Simulation summary

Compound, Symmetry, Theory, IS (119Sn) [mm/s]
Gd2SnSe2I4, P-3m1, "r²SCAN+rVV10, calibrated", 4.06